Calculated properties

| crystal | system | functional | remark | bond dissociation enthalpy at 298 K [kJ/mol] |
|---|---|---|---|---|
| gas-phase reaction W(CO)5(thf) → W(CO)5 + THF | thf: tetrahydrofuran | ωB97M(2)//PBE0-D3(BJ) | this method missed its lab check | 129.0 |